Simulation summary

* rhodium vanadate (#12): r2SCAN+U calculated least direct gap 1.40 eV
* MgAl2SiN4(101) surface (#4): r2SCAN (remark: on (101), C nearest to Al, H to N) barrier to splitting adsorbed CH4 in r2SCAN 0.46 eV, barrier to splitting gaseous CH4 in r2SCAN 0.19 eV, transition-state energy for splitting CH4 in r2SCAN 0.19 eV
* Re6RuCN2 (#187): r2SCAN (remark: with spin-orbit coupling) energy above competing phases 48 meV/atom
* Zn2SnSiP4(101) surface (#82): r2SCAN surface energy 0.90 J/m2
* WMo7Re (#12): r2SCAN density 12.34 g/cm³, energy above competing phases 30 meV/atom, cohesive energy 6.08 eV/atom, states at Fermi level 0.56 per eV per atom
* CaLa2SnO6(11-2) surface (#14): r2SCAN+rVV10 ionization energy 5.75 eV
* WAs2O7 (#1): r2SCAN+U mass that the first step gives off as O2 3.6 %
* Tl2CuVTe4(012) surface (#70): r2SCAN+rVV10 surface energy 0.24 J/m2
* Ca16PbSi7O32 (#6): PBE0 volume 14.1 Å³/atom
* Cu8P2S5 (Cm): r2SCAN net moment 0.00 μB/atom
* TiSi2O6(001) surface (#5): r2SCAN ionization energy 8.50 eV
* RbTi10Nb5Tl2PbSn4 (#12): a learned potential, on slabs that it relaxed and DFT didn't mean surface energy of the equilibrium shape, from slabs that a learned potential relaxed and DFT didn't 0.38 J/m², share of the equilibrium shape on its main form of face, from slabs that a learned potential relaxed and DFT didn't 83 %, flatness of the equilibrium shape, from slabs that a learned potential relaxed and DFT didn't 8.66, elongation of the equilibrium shape, from slabs that a learned potential relaxed and DFT didn't 1.02, sphericity of the equilibrium shape, from slabs that a learned potential relaxed and DFT didn't 0.47
* CsGaSe2(20-1) surface (#12): r2SCAN+rVV10 surface energy 0.16 J/m2
* NaZr2N3(01-12) surface (#164): r2SCAN surface energy 1.25 J/m2
* MnNi3Si8(111) surface (#221), slab: large: r2SCAN adsorption energy of H by r2SCAN -0.26 eV, adsorption energy of S by r2SCAN -1.00 eV, adsorption energy of H less that of S by r2SCAN 0.74 eV
* ScRu2 (#227): r2SCAN bulk modulus 201 GPa